Simulation summary

We ran RPBE on one adsorbed Rh atom on an Cu(111) substrate (remark: the same calculation in r2SCAN+rVV10 missed its lab check on barriers; functionals disagree on its spin) and found that its surface migration energy by the hopping mechanism, easiest direction is 0.032 eV.
When a single Ru adatom on Ru(0001) with 25% of the surface-layer atoms replaced by Ag is calculated with r²SCAN+rVV10 (remark: not checked against measurements; the slab's magnetism may be an artefact; the added element's arrangement is assumed), the surface migration energy by the hopping mechanism, easiest direction is 1.667 eV and the Ea (exchange mechanism, adatom with surface atom) is 2.046 eV.